We ran DFT-HSE06 on the (010) surface plane of FeTi5N6 in C2/m (13.4 Å film) (remark: not the ground state) and found that its magnetic moment per atom is 0.32 μB per atom.
We ran MS1 on Ir2Si in Pnma and found that its density of states N(E) averaged over approximately EF ± 0.4 eV is 0.464 states/eV per atom.
We ran DFT-r2SCAN on the (110) surface plane of Al4CoRh5 in P4/mmm (6.3 Å film) and found that its density of states N(E) averaged over approximately EF ± 0.2 eV is 0.480 states/eV per atom, its DOS spin polarization near EF is -20.29 % and its largest atomic spin magnetic moment is 2.348 Bohr magnetons.
We ran rev-vdW-DF2 on InGaTe2 in P3m1 and found that its density of states N(E) averaged over approximately EF ± 0.4 eV is 0.051 states/eV per atom.
When a (001)-oriented slab of PtBa4P (about 10 Å thick (on the ordered crystal's own axes), with Pd for the outermost Pt) is calculated with DFT-PBEsol, the E_vac − EF is 2.37 eV.
When Heusler InCu2Mn is calculated with DFT-r2SCAN, the density of states N(E) averaged over approximately EF ± 0.2 eV is 0.331 states/eV per atom, the Fermi-surface average of vF is 8.347 10⁵ m/s, the DOS spin polarization near EF is -20.79 % and the largest atomic spin magnetic moment is 4.064 Bohr magnetons.
When Al2CuSe4 in P-42m is calculated with DFT (LDA), the density of states N(E) averaged over approximately EF ± 0.4 eV is 0.467 states/eV per atom.
We ran DFT-HSE06 on Ca2H3Br in P-3m1 and found that its calculated electronic band gap is 2.55 eV.